- monoclinic Pt<sub>2</sub>Ti<sub>2</sub>S<sub>3</sub>Se<sub>5</sub> [Pm, #6], [001] axis strained by +2.25%, remaining dimensions unchanged: PBEsol+DMFT highest long-lived on-site d-electron moment in the paramagnetic (PM) phase 0.063 μB, maximum equal-time d-shell moment 1.453 μB
- monoclinic Ni<sub>2</sub>CoPt<sub>6</sub>Mg<sub>3</sub> [C2/m, #12]: PBEsol+DMFT highest long-lived on-site d-electron moment in the paramagnetic (PM) phase 1.566 μB, maximum equal-time d-shell moment 1.875 μB, quasiparticle mass renormalization 2.538
- cubic PbNi<sub>2</sub>O<sub>4</sub> [Fd-3m, #227]: PBEsol+DMFT highest long-lived on-site d-electron moment in the paramagnetic (PM) phase 1.831 μB, maximum equal-time d-shell moment 1.883 μB
- rhombohedral Zn<sub>3</sub>Ni<sub>3</sub>Si [R-3m, #166]: PBEsol+DMFT highest long-lived on-site d-electron moment in the paramagnetic (PM) phase 0.043 μB, maximum equal-time d-shell moment 0.907 μB, quasiparticle mass renormalization 1.157
- SrCaMnSeO6 [I-4]: PBEsol+DMFT (remark: not the ground state) highest long-lived on-site d-electron moment in the paramagnetic (PM) phase 3.136 μB, maximum equal-time d-shell moment 3.334 μB
- tetragonal InAg<sub>2</sub>Ni [I4/mmm, #139], at the lattice parameters of AuAg<sub>2</sub>In: PBEsol+DMFT highest long-lived on-site d-electron moment in the paramagnetic (PM) phase 0.331 μB, maximum equal-time d-shell moment 0.988 μB, quasiparticle mass renormalization 1.811
- orthorhombic AlCuTi [Imma, #74]: PBEsol+DMFT highest long-lived on-site d-electron moment in the paramagnetic (PM) phase 0.542 μB, maximum equal-time d-shell moment 1.722 μB, quasiparticle mass renormalization 1.419
- L12 Ni<sub>3</sub>Mn, uniaxial strain ∥ [110]: +1%: PBEsol+DMFT highest long-lived on-site d-electron moment in the paramagnetic (PM) phase 3.446 μB, maximum equal-time d-shell moment 3.626 μB
- orthorhombic VTiZr<sub>4</sub>Hf<sub>2</sub>N<sub>4</sub> [Imm2, #44]: PBEsol+DMFT highest long-lived on-site d-electron moment in the paramagnetic (PM) phase 0.246 μB, maximum equal-time d-shell moment 1.885 μB, quasiparticle mass renormalization 1.102
- tetragonal PdRuZr<sub>4</sub> [P4/mmm, #123]: PBEsol+DMFT highest long-lived on-site d-electron moment in the paramagnetic (PM) phase 0.077 μB, maximum equal-time d-shell moment 1.476 μB, quasiparticle mass renormalization 1.025
- B2 GaCo [Pm-3m, #221]: PBEsol+DMFT highest long-lived on-site d-electron moment in the paramagnetic (PM) phase 0.209 μB, maximum equal-time d-shell moment 1.371 μB, quasiparticle mass renormalization 1.484
- trigonal Al<sub>2</sub>Co<sub>2</sub>Ge [P-3m1, #164]: PBEsol+DMFT highest long-lived on-site d-electron moment in the paramagnetic (PM) phase 0.134 μB, maximum equal-time d-shell moment 1.330 μB, quasiparticle mass renormalization 1.295
- tetragonal FeMn<sub>2</sub>V<sub>3</sub> [P4/mmm, #123]: PBEsol+DMFT highest long-lived on-site d-electron moment in the paramagnetic (PM) phase 0.539 μB, maximum equal-time d-shell moment 1.844 μB, quasiparticle mass renormalization 1.484
- CaNiMnGe2 [I-4m2]: PBEsol+DMFT highest long-lived on-site d-electron moment in the paramagnetic (PM) phase 2.738 μB, maximum equal-time d-shell moment 3.110 μB
- orthorhombic Ti<sub>4</sub>N<sub>3</sub> [Cmmm, #65], uniaxial strain ∥ [010]: -2.25%: PBEsol+DMFT highest long-lived on-site d-electron moment in the paramagnetic (PM) phase 0.094 μB, maximum equal-time d-shell moment 1.504 μB, quasiparticle mass renormalization 1.178
- hexagonal GaIrV [P-62m, #189]: PBEsol+DMFT highest long-lived on-site d-electron moment in the paramagnetic (PM) phase 0.312 μB, maximum equal-time d-shell moment 1.901 μB, quasiparticle mass renormalization 1.291
- Hf3NbC2N2 [Cmmm]: PBEsol+DMFT highest long-lived on-site d-electron moment in the paramagnetic (PM) phase 0.115 μB, maximum equal-time d-shell moment 1.640 μB, quasiparticle mass renormalization 1.059
- isoferroplatinum (Pt<sub>3</sub>Fe), under biaxial strain of +1.6% in the (001) plane, other dimensions fixed: PBEsol+DMFT (remark: not the ground state) highest long-lived on-site d-electron moment in the paramagnetic (PM) phase 2.958 μB, maximum equal-time d-shell moment 3.086 μB
- tetragonal Co<sub>2</sub>ZrAs<sub>2</sub> [I4/mmm, #139]: PBEsol+DMFT highest long-lived on-site d-electron moment in the paramagnetic (PM) phase 0.343 μB, maximum equal-time d-shell moment 1.366 μB, quasiparticle mass renormalization 1.591
- orthorhombic TaV [Cmmm, #65]: PBEsol+DMFT highest long-lived on-site d-electron moment in the paramagnetic (PM) phase 0.508 μB, maximum equal-time d-shell moment 1.950 μB, quasiparticle mass renormalization 1.347
- tetragonal AuNi<sub>2</sub>ZnN [P4/mmm, #123]: PBEsol+DMFT highest long-lived on-site d-electron moment in the paramagnetic (PM) phase 0.079 μB, maximum equal-time d-shell moment 1.023 μB, quasiparticle mass renormalization 1.370
- orthorhombic SnNi<sub>4</sub>Dy [Cmmm, #65]: PBEsol+DMFT highest long-lived on-site d-electron moment in the paramagnetic (PM) phase 0.085 μB, maximum equal-time d-shell moment 1.005 μB, quasiparticle mass renormalization 1.414
- rhombohedral Zn<sub>4</sub>Mn<sub>2</sub>MgO<sub>7</sub> [R3m, #160]: PBEsol+DMFT (remark: not the ground state) highest long-lived on-site d-electron moment in the paramagnetic (PM) phase 4.805 μB, maximum equal-time d-shell moment 4.825 μB
- cubic AlCo<sub>3</sub> [Fm-3m, #225]: PBEsol+DMFT highest long-lived on-site d-electron moment in the paramagnetic (PM) phase 1.585 μB, maximum equal-time d-shell moment 1.866 μB, quasiparticle mass renormalization 5.089